Simulation summary

With DFT-PBEsol, we obtain for TiO<sub>2</sub> in the rutile structure ((111) film strained 25% of the way to the lattice of RhO2, space group Imma) (remark: not checked against measurements; its symmetry isn't settled) a softest optical mode frequency at Γ (24 atoms per cell, LO-TO splitting not included) of 15 cm^-1 and a frequency of the highest zone-center optical mode (24 atoms per cell, no LO/TO splitting) of 801 cm^-1.